* SiH2(NHtBu)2 adsorbed on bare Cu(111), not dissociated, surface concentration 0.67E14 cm-2: r2SCAN+rVV10 deformation energy of the surface 0.14 eV, deformation energy of the adsorbate 1.23 eV, interaction energy of the deformed adsorbate and surface -3.07 eV, nonlocal dispersion term of the adsorption energy -0.86 eV
* reaction Ni(acac)* → Ni* + acac* on Si-terminated NiSi2(111), acac: acetylacetonate: r2SCAN+rVV10//rev-vdW-DF2 (remark: the same calculation in rev-vdW-DF2 missed its lab check; the barrier may be far too high, as the path may not begin at the reactant's lowest pose; an earlier saddle may be higher) activation barrier from the adsorbed reactant 0.77 eV
* the reaction SiH2N(CH3)2* → SiHN(CH3)2* + H* on Si-terminated C54-TiSi2(111): r2SCAN+rVV10//rev-vdW-DF2 (remark: not checked against measurements) reaction energy (each species adsorbed separately) 0.13 eV
* 3-layer MoSe₂ with AbA BaB AbA stacking, atomic planes listed from the bottom, A/B/C for anions and a/b/c for cations: DFT-LDA (remark: not checked against measurements) spacing between the facing atomic planes of layers 1 and 2 (from the bottom) 3.051 Å, spacing between the facing atomic planes of layers 2 and 3 (from the bottom) 3.051 Å
* Ru (P6₃/mmc, #194), free-standing 2.35 nm thick (10-10) film, conduction along [0001] at 300 K, 20 layers of atoms, each face ending in Ru and cut 0.78 Å above the layer beneath: PBEsol on rescaled r2SCAN geometries (remark: not checked against measurements; functionals differ widely on its moments) ballistic conductance per width (Fermi level shifted by -0.2 eV) 36.5 G₀/nm, ballistic conductance per width (Fermi level shifted by -0.1 eV) 35.4 G₀/nm, ballistic conductance per width (Fermi level shifted by +0.1 eV) 33.8 G₀/nm, ballistic conductance per width (Fermi level shifted by +0.2 eV) 35.2 G₀/nm
* amorphous-phase MgAl₂O₄, reaction Mg-O + H2O → Mg-OH + H-O of one molecule with one Mg-O bond, one site picked for a low TS, d(Mg–O) = 2.27 Å, CN(attacked Mg) = 5 O, CN(leaving O) = 2 Al + 2 Mg, angles to the bond at O = 86°, 89°, 127°: r2SCAN on r2SCAN+rVV10 geometries (remark: barely checked against measurements; a learned potential made the glass; other bonds change too; probably about 0.2 eV too low, to judge by coupled cluster on molecules; the search is unsure in glasses with a metal; next to no barrier is left with zero-point energy) activation barrier (from the molecule's lowest state beside the bond) 0.02 eV
* low quartz (SiO₂), sodium at an interstitial site (Naᵢ), total magnetic moment 1 μB for q = 0 and 0 μB for q = -1, metastable configuration at q = -1: HISS (remark: one charge is never the lowest (negative U); one vibration describes it poorly; such barriers missed their lab check, and real ones can be far lower) classical capture barrier from the configuration-coordinate curves (electron capture at charge 0) 0.15 eV, Marcus capture barrier (electron capture at charge 0) 0.17 eV, Marcus capture barrier (hole capture at charge -1) 1.72 eV
* amorphous InGaZnO₄ quenched at 3 K/ps, O atom (bonded to 2 In and 1 Ga; 3.51 Å from the defect) at interstitial H (charge -1; as H on metal; nearest metals Zn at 1.8 Å, In at 1.9 Å, Zn at 2.5 Å, In at 3.4 Å and Zn at 3.5 Å): r2SCAN meta-GGA (remark: such values missed their lab check; a learned potential made the glass; usually not the lowest form at this charge; includes a lasting rearrangement of the glass) quadrupole coupling C_Q of ¹⁷O 5.64 MHz, field-gradient asymmetry η 0.17
* V₈N (P4₂/mnm, #136): optB88-vdW//rev-vdW-DF2 (remark: not checked against measurements) harmonic enthalpy of formation at 298 K (from solid V and N2 gas at 1 bar) -0.362 eV/atom
* Σ37 (743)[-111] symmetric tilt grain boundary in bcc W: PBEsol + spin-orbit coupling + Landauer transport (remark: the same calculation in r2SCAN missed its lab check; may depend on the cell's size) specific resistance 1.31 fΩ m², mean electron reflection probability 50.5 %, Landauer conductance per area 0.3862 ×10¹⁵ S/m²
* Si dangling bond back-bonded to three Si atoms near the HfO₂/Si(001) interface, 0.7 Å into the Si from interface 2, the lower (001) face of Si against HfO2, total charge 0, reaction: Si• + H2O → Si-OH + H: RPBE + transition-state theory with a kT/h prefactor (remark: one path at one site in one model; the released atom ends up bonded, not free; an end point may not be fully relaxed; more than one step, with one saddle converged; not checked against measurements) log10 of the zero-point-corrected forward rate per second (at 125 °C) 10.6, log10 of the zero-point-corrected forward rate per second (at 400 °C) 11.8
* the reaction NH3* → NH2* + H* on Mo(110) precovered with 12.5 CO per nm², 1.12 nm² cell: optB88-vdW//rev-vdW-DF2 (remark: the same calculation in rev-vdW-DF2 missed its lab check on clean surfaces' barriers; any barrier to entering the layer is left out) energy of the transition state relative to the gas-phase reactant 0.38 eV
* W vacancy in amorphous Ta₄₀W₃₅Si₂₅, avg. over sites: PBEsol on r2SCAN geometries (remark: not checked against measurements; a learned potential made the glass; only 2 sites gave a value; sites were chosen for an easy hop of the host's atom) formation energy (against bulk W) 1.77 eV
* (0001)-oriented α-Al₂O₃ with its surface hydroxylated to 15.3 bridging OH per nm², C atom (in C3H9Si; bonded to 3 H and Si; one of 3 alike) of the adsorbed product of the step O-H* + SiMe3Cl → O-SiMe3* + HCl, adsorbate coverage of 0.73 per nm²: HSE06 ΔSCF on r2SCAN+rVV10 geometries (remark: its lab check passed, but had no case like this; the product may have lower forms) core-level C 1s binding energy (from the vacuum level of the adsorbate-free surface, calibrated to one measured line) 288.37 eV
* β-Si₃N₄(101̄0) slab capped with 4.5 NH₂/nm² and 4.5 NH/nm², etch step (*N)3Si(NH2) + HF(g) → (*N)3SiF + NH3(g) (HF replacing NH2), 1.32 nm² slab model: r2SCAN+rVV10 change in the cell's outward dipole (after the step, with any gaseous product gone, from the surface before the step) -0.12 e Å
* amorphous In-Ga-Zn oxide (In:Ga:Zn = 3:1:1), In atom (bonded to 6 O at 2.06 to 2.28 Å), defect-free, quenched sample 4: LAK on r2SCAN geometries (remark: such values missed their lab check, which had only other elements; a learned potential made the glass) quadrupole coupling C_Q of ¹¹⁵In 218 MHz
* a-In–Ga–Zn–O with cation ratio In:Ga:Zn = 1:1:4, Zn atom (with a share of the trapped electrons; neighbours O at 1.98, 2.01 and 2.09 Å; nearest metal Zn at 2.57 Å; 4.43 Å from the defect) at interstitial H (charge -1; as a hydroxyl; nearest metals Zn at 2.5 Å, Zn at 2.5 Å, Zn at 2.5 Å, Zn at 2.6 Å and Zn at 3.1 Å): r2SCAN meta-GGA (remark: such values missed their lab check; a learned potential made the glass; metals trap two of the electrons, and in HSE06 such forms are almost never as stable as charge +1) quadrupole coupling C_Q of ⁶⁷Zn 16.5 MHz, field-gradient asymmetry η 0.52
* the second transition state in the aqueous cleavage of the Si-F bond of Si(OSiH3)(OH)2-F (a cluster model of fluorinated SiO2) by water (helped by HF), 3 further explicit waters, etchant at 1 mol/L, associative path; at this point: Si-F breaks and H transfer: ωB97M-V/SMD//B3LYP-D4 Si-F Wiberg bond order (bond to the leaving group) 0.23, intrinsic atomic orbital charge on the central Si 1.91 e, intrinsic atomic orbital charge on the leaving F -0.62 e
* orthorhombic NiSi (Pnma, #62), carbon dopant on a silicon site (C_Si): RPBE (remark: not checked against measurements) lowest principal value of the elastic dipole (positive if it expands the crystal) -8.1 eV, middle principal value of the elastic dipole (positive if it expands the crystal) -7.4 eV, highest principal value of the elastic dipole (positive if it expands the crystal) -1.4 eV
* YAG (Y3Al5O12) (Ia-3d), Ru on Y's site, in the growth that favours it most, with chemical potentials relative to the elements of 0 eV for Ru and -7.39 eV for Y: r2SCAN with HSE06 band edges (remark: an unsure finite-size correction; not checked against measurements) formation energy with Fermi level at valence band top (charge +3) -2.02 eV, formation energy with Fermi level at valence band top (charge -3) 17.43 eV
* the gas-phase reaction Al(Me-amd)(CH3)2 → Al(CH3NC(CH2)NCH3)(CH3) + CH4, Me-amd: N,N'-dimethylacetamidinate: r2SCAN+rVV10//PBE0-D3(BJ) (remark: the same calculation in ωB97M-V missed its lab check on main-group barriers) activation enthalpy at 298 K (one step) 233.2 kJ/mol
* cubic GaAs, hydrogen hopping between interstitial positions, path: the lowest for long-range travel, charge -1: DFT (PBEsol) (remark: the same calculation in r2SCAN missed its lab check) migration volume (positive if pressure raises the barrier) 0.8 Å³, slope of the migration barrier with tensile biaxial strain in the (001) plane (minimum over orientations) -102 meV/%, slope of the migration barrier with tensile biaxial strain in the (001) plane (maximum over orientations) 45 meV/%, slope of the migration barrier with tensile strain under uniaxial stress along [110] (minimum over orientations) -116 meV/%, slope of the migration barrier with tensile strain under uniaxial stress along [110] (maximum over orientations) 22 meV/%
* Ga₂O₃ with an amorphous structure, Ga atom (neighbours O at 1.89, 1.93, 1.94 and 1.99 Å; H at 1.62 Å; nearest metal Ga at 2.78 Å; 1.62 Å from the defect) at an O vacancy holding one H (charge 0; as H on metal; the missing O was bonded to 3 Ga; nearest metals Ga at 1.8 Å, Ga at 2.0 Å, Ga at 2.2 Å, Ga at 3.2 Å and Ga at 3.3 Å): LAK on r2SCAN geometries (remark: a learned potential made the glass; this form is never the stable one in HSE06) net s spin on the atom (in its PAW sphere) 0.023 electrons, net p spin on the atom (in its PAW sphere) 0.024 electrons, net d spin on the atom (in its PAW sphere) 0.003 electrons
* gas-phase dissociation TaF4(OtBu)⁻ → TaF4 + OtBu⁻: ωB97M-V//ωB97X-D3(BJ) (remark: not checked against measurements) dissociation energy at 0 K 3.71 eV